Computed values

crystal; symmetry; functional; largest local spin magnetic moment μ_spin [μ_B]
potassium hexafluorouranate(IV); P6̄2m; PBEsol; 1.671